Simulation summary

Co4NiIrCu2 (P2/m)
functional: PET-OMat-S (machine-learned potential)
V/N: 11.7 Å³ per atom

YScGaN3 (Imm2)
functional: r²SCAN
V/N: 12.0 Å³ per atom